Computed values

## W2Ta3Ni (P4/mmm, no. 123)
optB88-vdW results
theoretical bandgap: 0.00 eV

## Sc2LiAgS4 (Ima2, no. 46)
hybrid DFT (HSE06) results
theoretical bandgap: 1.83 eV